Computed values

Formula & Symmetry & Case & Theory & Remark & Local spin population from Voronoi analysis [electrons] \\
\hline
baddeleyite-type HfO$_2$ & - & S–F complex (S$_{O}$–F$_{O}$), charge 0, spin 1/2, on the O site with 3 Hf at a mean 2.08 Å and the O site with 3 Hf at a mean 2.08 Å, about C1 symmetry, nucleus: Hf with 7 O at 2.05 to 2.27 Å, 3.49 Å from the atom with the most spin & DD-PBE0 on HSE06 geometries & this charge is never the stable one & 0.012 \\
4H-SiC & P63mc & Al on Si's site next to F on C's site, 4H polytype, charge +1, spin 1/2, on the hexagonal site of Si and the quasi-cubic site of C, about Cs symmetry, nucleus: Si with 4 C at 1.84 to 1.90 Å, 3.15 Å from the atom with the most spin & DD-PBE0 on HSE06 geometries & this charge is never the stable one & 0.019 \\